compound; space group; case; method; remark; electron affinity [eV]
OsK2Br6(110); C2/m; 11.7 Å film; mBEEF; -; 5.5
LaCaPTe(11-20); R3m; 19.5 Å film; HSE12; -; 2.9
SnSi2Ge3(110); C2/m; 7.9 Å film, hydrogen-capped; DFT (LDA); -; 3.4
CrSCl; P3m1; sheet, 2 layers; HISS; doubtful; 5.6